With ωB97M-V/C-PCM//B3LYP-D4, we obtain for the aqueous cleavage of the Ge-N bond of Ge(OH)3-NHGeH3 (a cluster model of germanium oxynitride) by OH⁻ (3 further explicit waters, etchant at 1 mol/L, associative path) (remark: this method missed its lab check) a G(reactant complex) − G(separated reactants) at 25 °C of 0.9 kJ mol⁻¹, a first transition-state free energy with respect to infinitely separated reactants (germanium–oxygen bond formation and hydrogen transfer, 25 °C) of 26.6 kJ mol⁻¹, a G(first intermediate, adduct) − G(separated reactants) at 25 °C of -9.7 kJ mol⁻¹, a ΔG‡(TS2, H transfer) measured from the separated reactants at 25 °C of 25.2 kJ mol⁻¹, a relative free energy at 25 °C of the adduct formed as the second intermediate, with the sum of the isolated reactants set to zero of 10.8 kJ mol⁻¹ and a Gibbs energy ΔG of transition state 3 (hydrogen transfer step) with respect to infinitely separated reactants at 25 °C of 16.8 kJ mol⁻¹.

Calculations on the sublimation 1/4 Cu4(C3F5O2)4(s) → CuC3F5O2(g) (C3F5O2 has SMILES O=C([O-])C(F)(F)C(F)(F)F) (P-1 molecular crystal, primitive cell of 2 formula units, disorder represented by an ordered model) with r2SCAN+rVV10//rev-vdW-DF2 (remark: the same calculation in rev-vdW-DF2 missed its lab check on differences between like compounds; the crystal's bond lengths may be wrong, to judge by measurements) yield a ΔE_sub (static, no vibrations) of 298.8 kJ mol⁻¹ and a molar sublimation enthalpy Δ_subH_m(298 K) of 291.6 kJ mol⁻¹.

With r2SCAN+rVV10, we obtain for the 180° ferroelectric domain wall parallel to (010) in the polar orthorhombic (Pca2_1) phase of Hf0.75Zr0.25O2 (with the tetragonal pattern reversed and the polar layers in register, which is locally Pbca, cations ordered with one Zr in each 12-atom cell) (remark: not checked against measurements) a calculated band gap Eg (of a single domain, on the supercell's k-mesh) of 4.70 eV, a calculated band gap Eg (with the walls, on the supercell's k-mesh) of 4.65 eV, an E_VBM − E_VBM(single domain) of -0.01 eV and a conduction band edge relative to a single domain's of -0.05 eV.

Calculations on the isolated neutral N–Rb diatomic system (lowest state identified, spin-unrestricted SCF) with scalar-relativistic r2SCAN yield a number of spin-up minus spin-down electrons with the atoms 0.15 Å apart of 2, a number of spin-up minus spin-down electrons with the atoms 0.2 Å apart of 2, a number of spin-up minus spin-down electrons with the atoms 0.25 Å apart of 2, a number of spin-up minus spin-down electrons with the atoms 0.4 Å apart of 2, a number of spin-up minus spin-down electrons with the atoms 0.45 Å apart of 2 and a number of spin-up minus spin-down electrons with the atoms 0.5 Å apart of 0.00.

Calculations on the decomposition of chemisorbed or physisorbed SiH2Cl2 to surface-bound SiH2Cl and Cl on Ni/Si-terminated NiSi(111) with harmonic transition-state theory on optB88-vdW//rev-vdW-DF2 (remark: the same calculation in rev-vdW-DF2 missed its lab check on barriers; the saddle is mainly another motion than the bond's breaking; further bonds break past the saddle) yield a log10 k_fwd (s⁻¹) at 200 °C of 7.9, a log10 k_fwd (s⁻¹) at 300 °C of 8.6, a log10 k_fwd (s⁻¹) at 400 °C of 9.1, a lg(k_rev/s⁻¹) at 300 °C, site-normalised, unit coverages of -2.5 and a log10 of the reactive uptake coefficient per gas-surface collision at T = 300 °C of -3.1.

Calculations on the O-site F dopant in amorphous InGaZnO (In/Ga/Zn = 1/3/6) (oxygen position formerly bound to gallium (1.84 Å) and zinc (1.99, 2.01, 2.07 Å), electron chemical potential at the CBM, atomic references ½F2 and ½O2) with DFT-r2SCAN (remark: a learned potential made the glass; not checked against measurements; one site in one model; in a larger cell the conduction band may take its electrons) yield a defect formation energy, q = -1 of 0.59 eV.

Calculations on an O atom (bonded to 1 In and 2 Ga; 2.99 Å from the defect) at interstitial H (charge -1; as H on metal; nearest metals Ga at 1.6 Å, Ga at 2.9 Å, Ga at 3.1 Å, In at 3.2 Å and In at 3.2 Å) in amorphous In-Ga-Zn oxide (In:Ga:Zn = 1:4:1) with LAK on r2SCAN geometries (remark: such values missed their lab check; a learned potential made the glass; usually not the lowest form at this charge; includes a lasting rearrangement of the glass) yield a C_Q (e²qQ/h) of ¹⁷O of 6.39 MHz.

With r2SCAN+rVV10, we obtain for single Pt adatom on a free-standing pristine 1H-WSe2 monolayer (remark: this method missed its lab check) an E_ads at the most favorable site, referenced to the isolated atom, positive for binding of 2.69 eV, a transition-state energy for penetration relative to the free atom of -0.23 eV, an energy change on moving one Pt atom from the bulk to its most stable site of 3.42 eV and a transition-state energy for passing through the sheet, relative to bulk Pt of 5.88 eV.

With r2SCAN+rVV10 on rev-vdW-DF2 geometries, we obtain for an ordered monolayer of the thiol C18H38S (R-SH → RS* + H*, R = octadecyl, H* on a surface anion) on clean anatase TiO2(101) surface (surface density 3.45 molecules per nm², 2 in each cell) (remark: not checked against measurements; protons moved, so the layer isn't quite the equation's product) a per-molecule reaction energy ΔEr (from the uncoated surface and gaseous reactant, ΔEr < 0 favorable) of -2.31 eV.

Calculations on the etch step ClF3(g) → ClF (near the surface, with no covalent bond to it) + 2 F (each on 1 Si) (ClF3 breaking its Cl-F bond) on clean Si(100)-p(2×2) surface with buckled dimers (computational cell spanning 1.18 nm² in the surface plane) with HSE06-D3(BJ)//r2SCAN+rVV10 (remark: not checked against measurements) yield a reaction energy ΔEr (product relative to isolated reactants) of -8.17 eV.

With ωB97M-V without VV10//ωB97X-D3(BJ), we obtain for gaseous PtI (name: platinum monoiodide) a magnitude of the dipole moment of 3.40 D.

With DFT-HSE06, we obtain for tetragonal (P42/nmc) ZrO2 with Ga on 3.12% of the cation sites and F on 1.56% of the anion sites (stress-free, one quasi-random Zr31GaO63F cell) (remark: not checked against measurements) a direction-averaged optical permittivity of 4.67.

With r2SCAN+rVV10, we obtain for layered hexagonal GaN co-doped with 8.33 cat% Mg and 4.17 cat% Nb, held flat (zero external stress, random alloy modelled by one Ga42Mg4Nb2N48 SQS) (remark: not checked against measurements) an energy relative to the wurtzite phase of 389.0 meV per formula unit.

With B2GP-PLYP-D3(BJ)//ωB97X-D3(BJ), we obtain for the gas-phase dissociative electron attachment e⁻ + MoO2(NEtMe) → MoO2⁻ + NEtMe (remark: not checked against measurements) a thermochemical reaction threshold ΔE(0 K) of 2.15 eV.

With LAK on r2SCAN geometries, we obtain for an O atom (bonded to 3 Ga at 1.84 to 1.86 Å) in reduced-density amorphous InGaZnO4 (ρ = 5.53 g cm⁻³) (quenched sample no. 1, free of defects) (remark: such values missed their lab check; a learned potential made the glass) a C_Q (e²qQ/h) of ¹⁷O of 4.61 MHz.

With DFT-r2SCAN, we obtain for an O vacancy holding one H (charge 0; as H on metal; the missing O was bonded to 1 In and 3 Zn; nearest metals Zn at 1.9 Å, Zn at 2.0 Å, In at 2.2 Å, Zn at 2.2 Å and Zn at 3.1 Å) in a-InGaZnO (In:Ga:Zn = 5:1:6) (remark: not checked against measurements; a learned potential made the glass; it may ionize in a larger cell; this form is never the stable one in HSE06) an In, Ga and H hyperfine-induced ESR width (SD of the full spectrum about its centre) of 47.0 mT, a standard deviation of the full EPR spectrum due to In, Ga and H hyperfine splittings excluding the largest-contributing nucleus of 36.8 mT and a spin participation number divided by the number of atoms in the cell (N ≈ 160) of 0.123.

With PBEsol ΔSCF on r2SCAN geometries, we obtain for the complex formed by O incorporated on the N sublattice and a missing N atom in alpha-gallium(III) nitride (charge 0, atom: Ga with 2 N at 2.00 Å, 1 O at 2.20 Å and 1 Ga at 2.65 Å, 1.7 Å from the defect) (remark: such values missed their lab check, which had only other elements) a Ga 2p core-level shift (CLS) referenced to the ideal bulk crystal of -0.14 eV.

Calculations on thermal ALD of PtSi on Si-terminated PtSi(011) (axes b < a < c) from Pt(MeCp)(CH3)3, then SiHCl3, then H2 (doses: 10 Pa for 2 s then 100 Pa for 10 s then 100 Pa for 10 s, with 5 s purges) with a mean-field microkinetic model on RPBE//rev-vdW-DF2 (worse than guessing on published processes) (remark: this model missed its lab check; growth from the precursor alone may be false; the model has no sink for the precursor's carbon, so any that stays limits growth; saturation is unsure, as dense layers rebuild the surface; no growth of PtSi; that may be false, as this functional puts deposition too far uphill) yield a net growth per cycle (GPC) of Pt at 400 °C of 0.00 atoms/nm² and a net growth per cycle (GPC) of Si at 400 °C of 0.00 atoms/nm².

Calculations on an isolated pair of neutral Ca and Tl atoms (lowest electronic state found, head-on collision, by centre-of-mass energy) with scalar-relativistic Hartree-Fock (remark: not checked against measurements; lacks spin-orbit coupling, which matters here) yield a turning-point distance for a collision energy of 1 eV of 2.548 angstrom, a turning-point distance for a collision energy of 3 eV of 2.216 angstrom, a turning-point distance for a collision energy of 10 eV of 1.847 angstrom, a turning-point distance for a collision energy of 30 eV of 1.507 angstrom and a turning-point distance for a collision energy of 100 eV of 1.163 angstrom.

Calculations on a single Pd adatom on 1 ML pseudomorphic Pd/Ru(0001) with transition-state theory on RPBE with r2SCAN+rVV10's prefactor (remark: not checked against measurements; the added element's arrangement is assumed; only a scale, as the barrier is under 3 kT) yield a hop frequency per pathway in the easiest direction at 25 °C of 8.7e+10 s⁻¹, a hop frequency per pathway in the easiest direction at 100 °C of 1.6e+11 s⁻¹, a hop frequency per pathway in the easiest direction at 250 °C of 3e+11 s⁻¹ and a hop frequency per pathway in the easiest direction at 400 °C of 4.3e+11 s⁻¹.

With DFT-PBEsol, we obtain for Cl at the Σ9 (114)[1-10] symmetric tilt grain boundary in fcc Ir (one solute atom per 1.25 nm²) (remark: the same calculation in r2SCAN missed its lab check) a segregation energy at the most stable site, relative to a substitutional site in bulk Ir (negative = favorable segregation) of -2.08 eV.

With DFT-r2SCAN, we obtain for zinc blende ZnO with Na on 4.17% of the cation sites and Sc on 4.17% of the cation sites (stress-free, one quasi-random Zn44Na2Sc2O48 cell) (remark: not checked against measurements) a lattice constant a of 4.581 angstrom.

Calculations on Si–Si scission by HF2⁻(aq) at SiH-Si in a Si(111) cluster model (corner site, H-terminated Si10 cage) (microsolvated by 3 extra waters, 1 mol/L etchant, associative route) with LC-ωPBE-D3(BJ)/SMD//B3LYP-D4 (remark: this method missed its lab check; the change with temperature is unreliable; a lower path may exist) yield a base-10 logarithm of the per-bond Eyring rate in s⁻¹ at 80 °C and an etchant concentration of 1 mol L⁻¹ of -8.9.

Calculations on a polar o-phase (Pca21) HfO2 (001) film with 6 layers of metal ions and vacuum on both sides (polar c axis, +3% in-plane biaxial strain, 1 OH⁻ on the P+ face and 1 H⁺ on the P− face per 28 Å²) with r2SCAN+rVV10 (remark: not checked against measurements) yield a surface energy (mean of both faces, relative to the equally strained crystal and free H2O at 0 K) of 1.50 J/m^2, an energy relative to the bulk monoclinic (P21/c) phase without strain and free H2O at 0 K of 564.6 meV per cation and an E_bulk(parent crystal, same strain) − E_bulk(monoclinic P21/c, unstrained) of 130.3 meV per cation.